DFT results

crystal; system; method; remark; result
Si dangling bond (backed by two Si and one O) with P in place of the Si near the interface of HfO2/SiO2 on Si(001); 0.6 Å beneath the top (001) surface of Si in contact with SiO2, interface 1; HISS; "one site in one model; one charge is only metastable; the same calculation in HSE06 missed its lab check"; ε(+1/0) − E_VBM, Si -0.24 eV
interstitial H near the interface of SiO2 on Si(001) under 1.5% biaxial compression; depth of 5.7 Å in amorphous SiO2 from interface 1, 1 O neighbor(s) in charge state +1, 1 Si neighbor(s) in charge state -1; HISS; "one site in one model; the same calculation in HSE06 missed its lab check"; ε(+1/-1) − E_VBM, Si 1.11 eV